DFT results

According to r2SCAN, orthorhombic ZnCdHg2S3Se (Pmm2, #25) has an arithmetic mean of the Voigt and Reuss shear moduli of 17.97 GPa, a Hill Young's modulus EH of 49.02 GPa, a highest phonon frequency at q = 0 for the cell used in the calculation of 301.9 1/cm, an energy relative to the composition-weighted average of Cd2Hg2S3Se and Zn2Hg2S3Se in their Pmm2 forms of 3.210 meV atom⁻¹, a νH of 0.364 and a polycrystalline P-wave velocity of 3.658 km s⁻¹.
At the AM05 level, the (100) monoclinic magnesium zinc oxide MgZnO2 surface (C2/m, #12) (12.9 Å thin film) (remark: doubtful: it includes the strain energy of another functional's geometry) shows a specific surface energy of 1.0 J/m^2.
According to r²SCAN+D3(BJ), Hg3Zn3Se3TeS2 (P31m) has a polycrystalline P-wave velocity of 3.557 km s⁻¹, a transverse acoustic velocity vT in polycrystalline form of 1.723 km s⁻¹ and a Debye temperature from elastic constants of 196.7 K.
According to LDA, Si3C (Imm2) has an average DOS within approximately ±0.4 eV of the Fermi level of 0.154 states/eV per atom.